Simulation summary

* GaAs, As-on-Ga antisite (AsGa), charge +1, spin 1/2, about Td symmetry, nucleus: As with 3 Ga at 2.47 to 2.48 Å and 1 As at 2.54 Å, with the most spin, mean of 4 alike: r²SCAN on HSE06 geometries (remark: the isotropic part lacks core polarization; in a test radical the isotropic part was over 25% off the all-electron value) ⁷⁵As isotropic hyperfine coupling constant a_iso 148 MHz, ⁷⁵As dipolar hyperfine coupling A_dip (A∥ = A_iso + 2A_dip) 55.5 MHz